Simulation summary

V6CoPd (Pm-3)
functional: SevenNet-0 (machine-learned potential)
longitudinal sound speed in the polycrystalline material: 5.690 km s⁻¹
transverse wave speed cT in a polycrystalline solid: 2.126 km s⁻¹
θD^el: 303.5 K

CaPdNiP2 (I-4m2), under uniaxial strain of +2.4% in the [001] direction
functional: r2SCAN meta-GGA
mean transverse strain ε_trans: -0.763 %